Computed values

MACE-MPA-0 (machine-learned potential) gives a neutral V_Cs center in Cs4LiFeBr8 [P4/mmm] (28-atom supercell, elemental reference states) a formation enthalpy of 4.1 eV.
LDA gives Ta2VN3 [P-62m] an electronic density of states near the Fermi level (within about 0.2 eV) of 0.211 states/eV per atom.
PBEsol predicts that a (100) slab of Fe2CoNi [Pmma] (3.5 Å thick film) has an electronic density of states near the Fermi level (within about 0.2 eV) of 1.434 states/eV per atom, a spin polarization around the Fermi energy of -72.61 % and a highest spin moment of any atom of 2.853 Bohr magnetons.
PBE gives a (100) slab of ordered PdGe0.5Si0.5 [Pmn21] (3.4 Å thick film) (remark: doubtful: it includes the strain energy of another functional's geometry) a surface energy of 1.2 J m⁻².
r2SCAN gives LaGd3O6 [Pm] a highest spin moment of any atom of 6.848 Bohr magnetons.
PBEsol gives FeNi3Si2 [Amm2] a ρ_calc of 7.562 g/cm^3, an average nearest-neighbor distance of 2.317 angstrom, a lattice parameter a of 3.798 angstrom, a b lattice parameter of 3.809 angstrom, a unit-cell parameter c of 8.746 angstrom and a mean nearest-neighbour (NN) distance of iron for a coordination number of 14 of 2.567 angstrom.
Experimentally, bulk KO4Cl (Pnma) has a band gap of 6.0 eV (approximate value). HSE06@PBE gives a (001) slab of orthorhombic KO4Cl (7.3 Å thick film) a computed energy gap of 7.6 eV.
PBEsol gives a neutral C_Ge center (site 1 of 2) in Si3CGe2 [P3m1] (simulation box of 24 atoms) an electronic density of states near the Fermi level (within about 0.4 eV) of 0.136 states/eV per atom.
In experiments on BaF2 (Fm-3m), the band gap is 11.0 eV (cubic fluorite). r2SCAN predicts that cubic BaF2 has a computed energy gap of 7.2 eV.
PBEsol gives PtPdSe4 [P21/c] a formation energy per atom of -0.3 eV per atom.
PBEsol predicts that a (100) slab of Cu2Sb-type MnAlGe (5.8 Å thick film) has an electronic density of states near the Fermi level (within about 0.2 eV) of 0.796 states/eV per atom, a spin polarization around the Fermi energy of -22.89 % and a highest spin moment of any atom of 2.414 Bohr magnetons.
PBE predicts that a (110) slab of SrAg2 [Imma] (4.1 Å thick film) has an electronic density of states near the Fermi level (within about 0.2 eV) of 0.344 states/eV per atom.
PBE+D3(BJ) predicts that In2Ga3AlSb3As3 [Cm] has a formation energy per atom of -0.1 eV per atom.
Experiment gives BN (F-43m) a = 3.62 Å (cubic) and a density of 3.43 g/cm³ (cubic (cBN), 293 K). r2SCAN predicts that BN [F-43m] has a lattice parameter a of 3.610 angstrom, a ρ_calc of 3.505 g/cm^3, an average nearest-neighbor distance of 1.563 angstrom and a shortest interatomic distance of 1.563 angstrom.
rev-vdW-DF2 gives a (001) slab of HfTa2C3 [Cmcm] (4.5 Å thick film) an electronic density of states near the Fermi level (within about 0.2 eV) of 0.328 states/eV per atom.
PBEsol gives a (110) slab of Al2MnCu [P4/mmm] (7.9 Å thick film) a net magnetization of 0.6 μ_B/atom.